crystal	symmetry	system	method	remark	r2SCAN TS energy for CO2 dissociation relative to the gas-phase molecule and clean surface [eV]
FeNi7 intermetallic	Fm-3m, No. 225	(111) surface	r²SCAN	on the FeNi3 side of (111), C next to Ni, O to Fe and Ni, at a higher saddle than the lowest, with the bond at 1.70 Å	0.21